Simulation summary

halite-type AlN with lanthanum replacing 4.17% of the host cations, stress-free, one quasi-random Al46La2N48 cell | HSE06 on r2SCAN+rVV10 geometries (remark: not checked against measurements) | VBO vs. wurtzite phase, anion-site alignment: 0.46 eV | conduction band minimum relative to that of the wurtzite phase, anion-aligned: 0.87 eV